ordered Mg0.25Zn0.75Se0.5Te0.5 (space group Pm, #6), with the lattice vectors of CdZn3Se2Te2
functional: AM05
theoretical bandgap energy: 1.00 eV